First-principles data

We ran PBEsol+D3 on Cs₂AuH₅ (cesium gold hydride) [I4mm] and found that its mean atomic volume is 21.5 Å^3/atom.
When Hg₂STe [I-42d] is calculated with r²SCAN, the mean atomic volume is 30.4 Å^3/atom.
We ran PET-OMAD-S (machine-learned potential) on NaZr₂BiTe₂ (sodium zirconium bismuth telluride) [R-3m] and found that its mean atomic volume is 27.1 Å^3/atom.
When Ca₈N₂P₂TeSe [Amm2] is calculated with GGA-PBEsol, the mean atomic volume is 22.8 Å^3/atom.
When Sc2ZnAl3 [R-3m] (-0.75% biaxial strain in the (0001) plane) is calculated with AM05, the mean atomic volume is 17.2 Å^3/atom.
We ran PET-OMAD-S+D3(BJ) (machine-learned potential) on Ga₂AlNP₂ [Imm2] and found that its mean atomic volume is 16.2 Å^3/atom.
We ran r²SCAN+D3(BJ) on ScSb₂Se₂S₂Br [C2/m] (-1% uniaxial strain along [010]) and found that its mean atomic volume is 25.0 Å^3/atom.
When FrYO₂ (francium yttrium oxide) [P6₃/mmc] is calculated with r²SCAN+D3(BJ)-ATM, the mean atomic volume is 19.1 Å^3/atom.
When chalcopyrite CuBSe₂ (-3% uniaxial strain along [110]) is calculated with PET-MAD-S 1.6 (machine-learned potential), the mean atomic volume is 16.7 Å^3/atom.
We ran GGA-PBEsol on SbAl₃As₄ [P3m1] and found that its mean atomic volume is 25.2 Å^3/atom.
We ran r²SCAN on Ca₂Mg₂AsS₂Cl [Imm2] and found that its mean atomic volume is 21.8 Å^3/atom.
When Rb₂CaBrClI₂ [Immm] is calculated with r²SCAN, the mean atomic volume is 40.4 Å^3/atom.